r2SCAN-L run on In3Ag (space group Pm-3m, cubic) (remark: doubtful) finished: average DOS within approximately ±0.4 eV of the Fermi level = 0.413 states/eV per atom
r2SCAN+D3(BJ) run on Sn3TiS5Se3 (space group P1, triclinic), neutral S monovacancy (site 3 of 5), 24 atoms per supercell finished: average DOS within approximately ±0.4 eV of the Fermi level = 0.159 states/eV per atom
DFT-r2SCAN run on GaV4C2 (space group Cmcm, orthorhombic) finished: average DOS within approximately ±0.4 eV of the Fermi level = 0.599 states/eV per atom
DFT-r2SCAN run on In3As2Sb (space group P-3m1, trigonal), neutral In on the As site, 24 atoms per supercell finished: average DOS within approximately ±0.4 eV of the Fermi level = 0.435 states/eV per atom
DFT-PBEsol run on Ti4Ir7Si6 (space group Im-3m), Nb substituting for Ti, 1 in 8 finished: average DOS within approximately ±0.4 eV of the Fermi level = 0.761 states/eV per atom
r2SCAN+rVV10 run on NiRu2B2 (space group P4/mbm, tetragonal) finished: average DOS within approximately ±0.4 eV of the Fermi level = 0.614 states/eV per atom
DFT-HSE06 run on Zr3HfC4 (space group R-3m, rhombohedral) finished: average DOS within approximately ±0.4 eV of the Fermi level = 0.108 states/eV per atom
DFT-HSE06 run on Si8CGe7 (space group Cm), neutral H interstitial, 32-atom cell finished: average DOS within approximately ±0.4 eV of the Fermi level = 0.079 states/eV per atom
DFT-PBEsol run on La2AuZn4Al3 (space group P-4m2), Cd substituting for Al (5-fold site), 1 in 12 finished: average DOS within approximately ±0.4 eV of the Fermi level = 0.505 states/eV per atom
DFT-r2SCAN run on Pt7Cu4 (space group P-1), neutral Pt vacancy (site 2 of 4), 33-atom cell finished: average DOS within approximately ±0.4 eV of the Fermi level = 0.849 states/eV per atom
MS0 run on AlZr3C2 MAX phase finished: average DOS within approximately ±0.4 eV of the Fermi level = 0.271 states/eV per atom
mBEEF run on Bi3SnIn12 (space group P4/mmm, tetragonal) (remark: doubtful) finished: average DOS within approximately ±0.4 eV of the Fermi level = 0.449 states/eV per atom
r2SCAN+SOC run on TaZr4Hf3N8 (space group R-3m, rhombohedral) finished: average DOS within approximately ±0.4 eV of the Fermi level = 0.317 states/eV per atom
DFT-HSE06 run on Zn3Sc4Si (space group R-3m, rhombohedral) finished: average DOS within approximately ±0.4 eV of the Fermi level = 0.463 states/eV per atom
OFR2 run on Sn4AgPt3La2 (space group P-4m2, tetragonal), neutral Pt monovacancy (5-fold site), 30 atoms per supercell finished: average DOS within approximately ±0.4 eV of the Fermi level = 0.486 states/eV per atom
DFT-r2SCAN run on AlNiCo (space group I4_1md, tetragonal) finished: average DOS within approximately ±0.4 eV of the Fermi level = 0.613 states/eV per atom, spin polarisation of the electronic states near the Fermi level = -33.44 %, maximum site-projected spin moment = 1.731 μB
vdW-DF3-opt1 run on Cu3Sr2O5 (space group Cmmm, orthorhombic), substitutional S impurity at the O site (site 2 of 3), 1 of 20 replaced finished: average DOS within approximately ±0.4 eV of the Fermi level = 0.274 states/eV per atom
DFT-r2SCAN run on PtTiY (space group P-62m, hexagonal) finished: average DOS within approximately ±0.4 eV of the Fermi level = 0.932 states/eV per atom
AM05 run on Nb2ZrN3 (space group P-6m2, hexagonal) finished: average DOS within approximately ±0.4 eV of the Fermi level = 0.305 states/eV per atom
MS0 run on CsCl-type CoSi (space group Pm-3m) finished: average DOS within approximately ±0.4 eV of the Fermi level = 0.190 states/eV per atom, spin polarisation of the electronic states near the Fermi level = 0.23 %, maximum site-projected spin moment = 0.965 μB
HISS run on CdTa5S12 (space group P-62m, hexagonal), short dopant–dopant distance finished: average DOS within approximately ±0.4 eV of the Fermi level = 0.420 states/eV per atom
DFT-HSE06 run on Fe2LaBa3O9 (space group P-3m1, trigonal), neutral Ba monovacancy (12-fold site), 30 atoms per supercell finished: average DOS within approximately ±0.4 eV of the Fermi level = 0.123 states/eV per atom, spin polarisation of the electronic states near the Fermi level = 37.27 %, net spin magnetisation per cell = 13.07 μB, maximum site-projected spin moment = 3.100 μB
HSE12s run on Nb3TaSe8 (space group P-3m1, trigonal) finished: average DOS within approximately ±0.4 eV of the Fermi level = 0.462 states/eV per atom
vdW-DF2 run on FeCo5Ga2 (space group I4/mmm) finished: average DOS within approximately ±0.4 eV of the Fermi level = 0.917 states/eV per atom, spin polarisation of the electronic states near the Fermi level = -52.86 %, maximum site-projected spin moment = 2.645 μB
SOGGA11 run on AgAl4 (space group I4/m), Sn substituting for Al (site 1 of 2), 1 in 32 finished: average DOS within approximately ±0.4 eV of the Fermi level = 0.387 states/eV per atom
DFT-PBEsol run on Sn2RhNiLa (space group P4/nmm, tetragonal), neutral Rh on the Ni site, 30 atoms per supercell finished: average DOS within approximately ±0.4 eV of the Fermi level = 0.563 states/eV per atom
HSE03 run on In2CuS2Se2 (space group C2, monoclinic) finished: average DOS within approximately ±0.4 eV of the Fermi level = 0.579 states/eV per atom
HSE12s run on Rh3IrY2Ge4 (space group C222, orthorhombic), substitutional Pb impurity at the Ge site (next to 1 Ge and 4 Rh), 1 of 12 replaced finished: average DOS within approximately ±0.4 eV of the Fermi level = 0.306 states/eV per atom
DFT-PBEsol run on Zn4Cu11CdAu16 (space group C2/m, monoclinic) (remark: doubtful) finished: average DOS within approximately ±0.4 eV of the Fermi level = 0.303 states/eV per atom
DFT-HSE06 run on Y6SbTe3S2 (space group C2/m), neutral Y vacancy (site 1 of 2), 36-atom cell finished: average DOS within approximately ±0.4 eV of the Fermi level = 0.323 states/eV per atom
LDA+SOC run on Al2LaCaSi2 (space group P-3m1, trigonal) finished: average DOS within approximately ±0.4 eV of the Fermi level = 0.439 states/eV per atom
r2SCAN+SOC run on PdZr6Te2 (space group P31m, trigonal), neutral Zr monovacancy (11-fold site), 27 atoms per supercell finished: average DOS within approximately ±0.4 eV of the Fermi level = 0.706 states/eV per atom